Simulation summary

When V_O with 2 N substituting for 2 adjacent O, near the amorphous HfO₂/amorphous In₂O₃ interface (1.0 Å into the a-HfO₂ from interface 1) is calculated with TASK (remark: one site in one model; a metastable level in HSE06; involves a charge at which two N have bonded as N2 or its anion; a nearby site is lower; a lower state of another sort isn't counted; the defect moves or rebonds away from this site; includes a wider rearrangement of the stack; the same calculation in HSE06 missed its lab check), the (+4/+3) charge transition level above the VBM of amorphous In₂O₃ is 0.91 eV.